Calculated properties

At the rev-vdW-DF2 level, the reaction Si2Cl6* → SiCl2SiCl3* + Cl* on Ni-terminated δ-Ni2Si(100) (axes b < a < c) precovered with 22.9 Ni per nm² (1.05 nm² cell) (remark: the saddle is mainly another motion than the bond's breaking) shows a Si-Cl distance in the transition state (breaking bond) of 2.08 Å, a magnitude of the transition state's imaginary frequency (rigid slab) of 55 cm-1, a net Bader charge on the adsorbate in the transition state of -0.15 e and a zero-point correction to the forward barrier of -0.01 eV.

According to rev-vdW-DF2, the reaction SiHCl3* → SiHCl2* + Cl* on Si-terminated tetragonal WSi2(112) precovered with 4.8 CH3 per nm² (1.24 nm² cell) (remark: the barrier may be too high, as the path starts above the reactants' lowest state; the layer rearranges into a higher form than its reference, and a lower one may exist) has a Si-Cl distance in the transition state (breaking bond) of 2.21 Å, a magnitude of the transition state's imaginary frequency (rigid slab) of 48 cm-1, a net Bader charge on the adsorbate in the transition state of -0.49 e and a zero-point correction to the forward barrier of -0.03 eV.